First-principles data

Q³ α-cristobalite SiO₂(101) surface (4.9 SiOH nm⁻²), band of the symmetric Si-C stretch of CH3 bonded to Si (mixed with the symmetric Si-O stretch of O bonded to two Si; motion of the slab's own bonds; one mode per cell) at the reacting site after the step O-H* + SiMe3(NC4H8) → O-SiMe2(NC4H8)* + CH4, 1.6 nm² cell by r2SCAN+rVV10 (remark: the product may have lower forms; less sure, as it couples to atoms that were held) -> share of the assigned vibration in the band 47 %